When a surface Cu atom (bonded to 9 Cu, and to I and Zr of the adsorbate; 0.1 Å above the adsorbate-free surface's top heavy atom; one of 2 alike) beside intact adsorbed ZrI4 on bare Cu(111) (coverage 1.14 per nm²) is calculated with PBEsol ΔSCF on r²SCAN+rVV10 geometries (remark: its lab check passed, but had no case like this), the core-level Cu 2p3/2 binding energy (from the Fermi level, calibrated to one measured line) is 932.75 eV and the core-level Cu 2p3/2 binding-energy shift (relative to the substrate's own line) is -0.06 eV.